{"compound": "LiTl2AlCl6", "space_group": "#225", "method": "DFT-HSE06", "computed band-gap energy [eV]": 5.24}
{"compound": "VCo2Ni", "space_group": "P4/mmm", "method": "DFT-r2SCAN", "mean Bader charge on vanadium atoms [e]": 1.12, "mean Bader charge on cobalt atoms [e]": -0.31, "mean Bader charge on nickel atoms [e]": -0.49}
{"compound": "La2Zn", "space_group": "#12", "method": "DFT-r2SCAN", "La 5d orbital occupancy per atom": 2.5, "La 5d-band center vs. EF (occupied states) [eV]": -1.07, "La 4f orbital occupancy per atom": 0.1, "La 4f-band center vs. EF (occupied states) [eV]": -0.72, "Zn 3d orbital occupancy per atom": 9.9, "Zn 3d-band center vs. EF (occupied states) [eV]": -7.20}
{"compound": "CdPaF6", "space_group": "#225", "method": "DFT-r2SCAN", "protactinium site moment [μ_B]": 0.80}
{"compound": "Ba2Au2Sn3", "space_group": "#63", "method": "DFT-r2SCAN", "Re(ε) at 633 nm": 2.5, "ε″(633 nm)": 19}
{"compound": "Y2MnGa10", "space_group": "I4/mmm", "method": "DFT-r2SCAN", "(ρλ)_max (worst transport axis) [×10⁻¹⁶ Ω m²]": 29.9, "degree of spin polarization of the current [%]": -1}
{"compound": "CaAgAu", "space_group": "#12", "method": "DFT-r2SCAN", "K0 [GPa]": 66}
{"compound": "Sr6Bi2Al12O27", "space_group": "#146", "method": "DFT-r2SCAN", "stiffness coefficient c15 [GPa]": 0.4}
{"compound": "B2 YbRh", "method": "DFT-r2SCAN", "ytterbium site moment [μ_B]": 0.55}
{"compound": "BaMoF5", "space_group": "#19", "method": "r2SCAN+U shifted to the HSE06 gap", "refractive index n (λ → ∞)": 1.64, "high-frequency relative permittivity": 2.68, "index of refraction at 589 nm": 1.65, "optical anisotropy Δn in the long-wavelength limit": 0.016, "optical anisotropy Δn (589 nm)": 0.016, "V-number": 60}
{"compound": "Nd4Os6O19", "space_group": "#197", "method": "DFT-r2SCAN", "net spin magnetic moment with spin-orbit coupling, excluding 4f moments [μB per formula unit]": 1.75}
{"compound": "GaTiSe3", "space_group": "#62", "method": "r2SCAN+rVV10", "maximum integrated spin magnetization within an atomic sphere [μ_B]": 0.71, "avg. spin splitting (VBM − 1 eV to VBM) [eV]": 0.012, "splitting between spin-up and spin-down bands averaged over the bottom 1 eV of empty states [eV]": 0.011, "E(best non-AM order) − E(best AM order) [meV per magnetic atom]": 7.3}
{"compound": "CaMn5O7", "space_group": "Cmcm", "method": "r2SCAN+U", "Mn 3d orbital occupancy per atom": 5.1, "Mn 3d-band center vs. EF (occupied states) [eV]": -3.65, "O 2p orbital occupancy per atom": 5.2, "O 2p-band center vs. EF (occupied states) [eV]": -4.18}
{"compound": "CaPdGaGe2", "space_group": "I4mm", "method": "DFT-r2SCAN", "principal component of the electric field gradient at the germanium site [×10²¹ V/m²]": 9.17, "asymmetry parameter η of the Ge EFG tensor": 0.90, "modulus of the germanium nuclear quadrupole coupling e²Qq/h [MHz]": 43.4, "highest zero-field quadrupole resonance frequency of the Ge nuclei [MHz]": 6.74}
{"compound": "RbSrAsS4", "space_group": "#11", "method": "r2SCAN+rVV10", "E_f [eV/atom]": -1.22}
{"compound": "C4H6Ag2F6O7S2", "space_group": "#2", "method": "r2SCAN+rVV10", "Ag 4d orbital occupancy per atom": 9.9, "occupied Ag 4d band center relative to the valence band maximum [eV]": -1.35, "H 1s orbital occupancy per atom": 0.6, "occupied H 1s band center relative to the valence band maximum [eV]": -5.10, "C 2p orbital occupancy per atom": 2.3, "occupied C 2p band center relative to the valence band maximum [eV]": -5.91}